crystal  system  theory  remark  result
InGaZnO4 (amorphous, low density, 5.53 g/cm³)  O atom (bonded to 2 In and 2 Zn at 1.90 to 2.21 Å), non-defective cell, melt-quench realization 2  HSE06 on r2SCAN geometries  such values missed their lab check; a learned potential made the glass  quadrupole coupling C_Q of ¹⁷O -1.51 MHz
c-In2O3  S atom occupying an O lattice site, charge +3, spin 1/2, about C1 symmetry, nucleus: O with 4 In at 2.20 to 2.26 Å, 2.78 Å from the atom with the most spin  HSE06  this charge is never the stable one  principal ¹⁷O hyperfine value (smallest in size) 1.62 MHz; principal ¹⁷O hyperfine value (middle in size) 1.64 MHz; principal ¹⁷O hyperfine value (largest in size) -63.0 MHz; core-polarization part of the isotropic ¹⁷O hyperfine coupling 18.9 MHz
gaseous BClI  name: chloroiodoboron  CCSD(T)//ωB97X-D3(BJ)  not checked against measurements  vertical ionization energy 8.16 eV; vertical electron affinity 0.92 eV; adiabatic electron affinity 1.76 eV; anion vertical detachment energy 2.57 eV
one V atom on free-standing monolayer h-BN with a six-atom hole (one ring) whose 6 rim atoms each carry one H  -  rev-vdW-DF2 on r2SCAN+rVV10 geometries  not checked against measurements  barrier to pass through the sheet from where it lands 0.55 eV
an isolated pair of neutral Ag and Pb atoms  lowest electronic state found, relative to the separate atoms  scalar-relativistic MP2  not checked against measurements; lacks spin-orbit coupling, which matters here  interaction energy (1.2 Å apart) 140.1 eV; interaction energy (1.3 Å apart) 90.41 eV; interaction energy (1.4 Å apart) 57.97 eV; interaction energy (1.5 Å apart) 36.97 eV; interaction energy (1.6 Å apart) 23.37 eV; interaction energy (1.8 Å apart) 8.454 eV
dissociation of adsorbed Al(CH3CH(CH2)CH3) into adsorbed Al and adsorbed CH3CH(CH2)CH3 on the Al-terminated Al3Ta(110) surface  -  harmonic transition-state theory on r2SCAN+rVV10//rev-vdW-DF2  the same calculation in rev-vdW-DF2 missed its lab check on barriers  log10 of the forward rate constant in s⁻¹ (200 °C) 5.4; log10 of the forward rate constant in s⁻¹ (300 °C) 6.6; log10 of the forward rate constant in s⁻¹ (400 °C) 7.5; log10 of the backward rate constant in s⁻¹ (300 °C, per site at unit coverages) 7.0
gas-phase reaction SeMe(SH) → SeMe + SH  -  CCSD(T)//PBE0-D3(BJ)  not checked against measurements  bond dissociation enthalpy at 298 K 232.6 kJ/mol
amorphous Al2O3 with 7.2 OH/nm²  reaction HfCp(OMe)3 → Hf(C5H5)(OMe)2* + OMe* (HfCp(OMe)3 = (cyclopentadienyl)trimethoxohafnium), lateral cell area: 1.11 nm²  rev-vdW-DF2//r2SCAN+rVV10  not checked against measurements; one patch of a glass that a learned potential made; the slab has a lower form  reaction energy (from the separated reactants to the adsorbed products) -1.27 eV
polar orthorhombic (Pca21) Hf0.5Zr0.5O2 with Ti on 9.38% of the cation sites  stress-free, one quasi-random Zr15Hf14Ti3O64 cell  PBEsol  not checked against measurements  lattice constant a 5.241 Å; lattice constant b 5.005 Å; lattice constant c 5.039 Å
dissociation of adsorbed COOH into adsorbed COH and O on Co(0001)  -  RPBE//rev-vdW-DF2  not checked against measurements  reaction energy (each species adsorbed separately) -0.26 eV
hydroxylated wurtzite ZnO(0001) slab carrying 5.6 bridging OH groups per square nanometer  band of the Mo-O stretch of OH bonded to Mo and Zn (mixed with the skeletal bend at Zn bonded to four O; bend of OH bonded to three Zn; one mode per cell) at the reacting site after the step O-H* + MoO2Cl2 → O-MoO2Cl* + HCl, lateral cell size 1.1 nm²  r2SCAN+rVV10  such values missed their lab check in r2SCAN+rVV10; the slab has an unscreened polarization field; the product may have lower forms  harmonic wavenumber 484 cm-1
antipolar orthorhombic Pbca ZrO2 with an aluminum cation fraction of 6.25% and a compensating oxygen-vacancy concentration of 1.56% of O sites  zero stress, one Zr30Al2O63 special quasirandom structure (SQS)  r2SCAN+rVV10  -  volume per cation site 33.31 Å³